DFT results

Q: What does G₀W₀@r2SCAN, with the vacuum from r2SCAN give for tetragonal Au2Se2Sr(103) [I4_1/amd, no. 141] (against: water)?
A: The quasiparticle ionisation energy (IE) from G_0W_0 is 6.06 eV and the E_vac − E_CBM (G_0W_0) is 3.25 eV.

Q: What does r2SCAN+rVV10 give for trigonal OSc6Sn2 [P-3m1, no. 164]?
A: The crystal density is 4.89 g/cc, the energy relative to competing phases is -1 meV/atom, the cohesive energy (E_coh) is 5.09 eV/atom and the DOS at EF is 0.57 per eV per atom.

Q: What does r2SCANh give for triclinic ordered Hg0.4375Cd0.0625Zn0.5S [P1, no. 1]?
A: The ΔEf is -0.63 eV/atom.

Q: What does r2SCAN+rVV10 give for monoclinic BaMo2O9Te [P2_1, no. 4]?
A: The magnetic moment per atom is 0.00 μB/atom.